{"compound": "clean molybdenum (110) surface", "system": "ordered monolayer of the thiol C11H22S (R-SH → RS* + ½ H2, R = undec-10-enyl)", "method": "optB88-vdW on rev-vdW-DF2 geometries", "remark": "this kind of calculation missed its lab check", "SAM packing density with the lowest energy per adsorbate (3.58 vs 4.09 vs 4.77) [molecules/nm²]": 3.58}
{"compound": "clean ruthenium (0001) surface", "system": "ordered monolayer of the alkyne C14H26 (R-C≡CH → RCC* + ½ H2, R = dodecyl)", "method": "BEEF-vdW on rev-vdW-DF2 geometries", "remark": "this kind of calculation missed its lab check", "SAM packing density with the lowest energy per adsorbate (3.97 vs 4.54 vs 5.29) [molecules/nm²]": 5.29}
{"compound": "pristine m-HfO2(001)", "system": "ordered monolayer of the carboxylic acid C7H6O2 (R-COOH → RCOO* + H*, R = phenyl, H* on a surface anion)", "method": "optB88-vdW on rev-vdW-DF2 geometries", "remark": "this kind of calculation missed its lab check; at one density or more, includes a rearrangement of the surface", "preferred areal density based on per-molecule energy (2.53 versus 3.79) [molecules/nm²]": 2.53}
{"compound": "clean copper (100) surface", "system": "ordered monolayer of the alkyne C14H26 (R-C≡CH → RCC* + ½ H2, R = dodecyl)", "method": "BEEF-vdW on rev-vdW-DF2 geometries", "remark": "this kind of calculation missed its lab check", "SAM packing density with the lowest energy per adsorbate (3.94 vs 4.51 vs 5.26) [molecules/nm²]": 5.26}
{"compound": "hydroxylated α-Al2O3(0001) surface with 15.3 bridging OH groups per nm²", "system": "ordered monolayer of the silanetriol C12H12O3Si (O-H* + R-Si(OH)3 → O-Si(OH)2R* + H2O, R = biphenyl-4-yl)", "method": "rev-vdW-DF2", "remark": "this kind of calculation missed its lab check; the silanes aren't cross-linked", "preferred areal density based on per-molecule energy (3.41 versus 5.11) [molecules/nm²]": 3.41}
{"compound": "pristine m-WO3(001)", "system": "ordered monolayer of the phosphonic acid C8H19O3P (R-PO(OH)2 → RPO3H* + H*, R = octyl, H* on a surface anion)", "method": "BEEF-vdW on rev-vdW-DF2 geometries", "remark": "this kind of calculation missed its lab check; at one density or more, protons moved, so the layer isn't quite the equation's product", "preferred areal density based on per-molecule energy (1.84 versus 3.69) [molecules/nm²]": 1.84}
{"compound": "clean tungsten (110) surface", "system": "ordered monolayer of the phosphonic acid C12H27O3P (R-PO(OH)2 → RPO3H* + ½ H2, R = dodecyl)", "method": "r2SCAN+rVV10 on rev-vdW-DF2 geometries", "remark": "this kind of calculation missed its lab check", "SAM packing density with the lowest energy per adsorbate (3.54 vs 4.04 vs 4.72) [molecules/nm²]": 4.72}